Computed values

## α-cristobalite SiO2(101) with 4.9 single silanols per nm², C atom (in a molecule with no bond to the surface; bonded to 3 H and Si; one of 3 alike) of intact adsorbed trimethyl(pyrrolidino)silane, coverage 0.61 per nm²
PBEsol ΔSCF on r2SCAN+rVV10 geometries results
remark: not checked against measurements
core-level C 1s binding-energy shift (relative to C bonded to 3 H and Si in gaseous SiMe3(NC4H8)): -0.05 eV

## β-Si3N4(0001) surface with 6.0 NH2 and 6.0 NH groups per nm², C atom (bonded to 3 H and C; one of 4 alike) of intact adsorbed Hf(OEt)4, coverage 0.67 per nm²
PBEsol ΔSCF on r2SCAN+rVV10 geometries results
remark: not checked against measurements
core-level C 1s binding-energy shift (relative to C bonded to 3 H and C in gaseous Hf(OEt)4): -1.17 eV

## bare Ir(111), C atom (bonded to 2 H and C, and to Ir of the surface) of intact adsorbed AlEt3, coverage 0.98 per nm²
PBEsol ΔSCF on r2SCAN+rVV10 geometries results
remark: not checked against measurements; partly dissociated, with a bond stretched by over 18%
core-level C 1s binding-energy shift (relative to C bonded to 2 H, C and Al in gaseous AlEt3, after adding the adsorbate-free surface's work function): 0.19 eV

## clean Si-Co-Si trilayer-terminated CoSi2(111), C atom (bonded to 2 H, C and S) of intact adsorbed BuSH, coverage 0.91 per nm²
r2SCAN ΔSCF on r2SCAN+rVV10 geometries results
remark: not checked against measurements
core-level C 1s binding-energy shift (relative to C bonded to 2 H, C and S in gaseous BuSH, after adding the adsorbate-free surface's work function): -1.29 eV
initial-state part of the C 1s shift (relative to C bonded to 2 H, C and S in gaseous BuSH, after adding the adsorbate-free surface's work function): 1.23 eV
final-state (screening) part of the C 1s shift (relative to C bonded to 2 H, C and S in gaseous BuSH, after adding the adsorbate-free surface's work function): -2.52 eV

## bare, unpassivated (110) RuAl, C atom (in CH3; bonded to 3 H, and to 2 Ru of the surface) of reacted AlMe2(OiPr) (split into C4H10AlO (on Al and Ru) and CH3 (on Ru)), coverage 1.00 per nm²
PBEsol ΔSCF on r2SCAN+rVV10 geometries results
remark: not checked against measurements; other products may be lower
C 1s binding energy shift relative to C bonded to 3 H and Al in gas-phase dimethylaluminum isopropoxide, after adding the work function of the adsorbate-free surface: -0.80 eV

## 4H-SiC/SiO2 heterostructure formed on the polar faces (model no. 4), C atom (bonded to 1 N at 1.57 Å and 3 Si at 1.93 to 1.96 Å; bonded to the added N; 1.3 Å into the 4H-SiC from the interface at the Si face (0001) of 4H-SiC) at a C dangling bond (backed by three C, a C on a Si site of the top layer) with N in place of the C (charge 0; 0.9 Å into the 4H-SiC from the interface at the Si face (0001) of 4H-SiC) in a stack
HSE06 ΔSCF results
remark: atoms' shifts narrowly missed their lab check; one small model of the interface
ΔE_B(C 1s) relative to the same atom in the defect-free system: 0.64 eV

## adsorbate-free Ge(100) with buckled Ge-Ge dimers in a p(2×2) arrangement, C atom (bonded to H and 2 C; one of 5 alike) of intact adsorbed aniline, coverage 0.78 per nm²
PBEsol ΔSCF on r2SCAN+rVV10 geometries results
remark: not checked against measurements; less sure, as electrons probably drifted into a level that the hole pulls down
core-level C 1s binding-energy shift (relative to C bonded to H and 2 C in gaseous aniline, 1.39 and 1.39 Å from its heavy neighbours): -0.23 eV

## clean (110) surface of tungsten, C atom (in C4H10Ga; bonded to 3 H and C; C-C 1.52 Å) of reacted GaEt3 (split into C4H10Ga (on W) and C2H5 (on W)), coverage 0.88 per nm²
PBEsol ΔSCF on r2SCAN+rVV10 geometries results
remark: not checked against measurements; other products may be lower
ΔE_B(C 1s) relative to C bonded to 3 H and C in GaEt3(g), after adding the adsorbate-free surface's work function Φ: -0.81 eV